Computed values

When the (121) face of Na3AgO2 [Ibam] is calculated with r2SCAN, the oxygen adsorption energy E_ads using this trial's XC functional is 2.10 eV, the OH adsorption energy E_ads from the exchange-correlation functional used in this trial is 0.05 eV and the E_ads(O) − E_ads(OH) (functional of the try) is 2.05 eV.